DFT results

Zr6ZnBi2 in P-62m, No. 189
functional: linear response in PBEsol, with spin-orbit coupling
λep including spin-orbit effects: 0.21

NaInS2 in R-3m, No. 166
functional: r2SCAN with independent particles and HSE06's gap, at 589 nm
birefringence at 589 nm (if below the direct band gap): 0.112
sub-direct-gap refractive index n(589 nm): 2.44